Simulation summary

| compound | theory | remark | result |
|---|---|---|---|
| interface between a-Ti$_{0.7}$Zr$_{0.3}$O$_2$ and GaN | r2SCAN with hybrid band edges | a learned potential made the glass | valence-band offset ΔE$_v$ (hole barrier) 0.80 eV |
| PtSi/Si(100) interface, with S segregated at the interface | r2SCAN with HSE06 band edges | this method failed its lab check | electron Schottky barrier 0.46 eV; hole Schottky barrier 0.66 eV |
| NiAs$_2$/AlGaN$_2$(0001) interface | r2SCAN | - | interface energy E$_{int}$ 1.56 J/m2 |
| Pnma GeSe(001) on Fm-3m AgCl(110) | r2SCAN+rVV10 | - | W$_{sep}$ 0.50 J/m2; shortest interatomic distance across the interface 2.64 Å; interface dipole -1.18 eV |
| tetragonal CoSn$_2$(110) on monoclinic Y$_2$SiO$_5$(20$\bar{1}$) | r2SCAN+rVV10 with HSE06 band edges | this method failed a lab check: a barrier's change between two metals on one substrate | electron Schottky barrier 2.27 eV; hole Schottky barrier 4.29 eV |
| Co(0001) on a NbO(110) substrate | r2SCAN+rVV10 | this method failed its lab check | W$_{sep}$ 3.14 J/m2; work of adhesion W$_{ad}$ (at most 2γ_metal) 3.14 J/m2; Young–Dupré contact angle 77 deg |
| hexagonal LaZn$_5$(10$\bar{1}$0)/β-Mo$_2$N(100) | r2SCAN+rVV10 | - | W$_{sep}$ 2.87 J/m2; shortest interatomic distance across the interface 2.07 Å; work function of the film minus that of the substrate -0.08 eV |
| I-42d MgGeAs2(100) on P-4m2 AlInP2(001) [zincblende (100)], fit 4 | r2SCAN+rVV10 with HSE06 band edges | not checked against measurements | VBO (film − the substrate) 0.36 eV; CBO (film − the substrate) -0.31 eV |
| orthorhombic CrSBr(001)/hexagonal Si$_3$N$_4$(10$\bar{1}$0) | r2SCAN+rVV10 | - | W$_{sep}$ 0.42 J/m2; shortest interatomic distance across the interface 2.39 Å; interface dipole -0.26 eV |
| orthorhombic PdSi(011)/hexagonal AlB$_2$(0001) | r2SCAN+rVV10 | - | W$_{sep}$ 2.17 J/m2; shortest interatomic distance across the interface 1.97 Å; work function of the film minus that of the substrate -1.20 eV |
| cubic ZrIr$_3$(100)/orthorhombic BaPd(010) | r2SCAN+rVV10 | - | W$_{sep}$ 2.40 J/m2; shortest interatomic distance across the interface 2.70 Å; work function of the film minus that of the substrate 2.98 eV |
| a-ZrO$_2$–crystalline MoNi interface, interfacial oxygen 2 nm⁻² | r2SCAN with HSE06 band edges | a learned potential made the glass; doubtful | hole Schottky barrier 3.649 eV |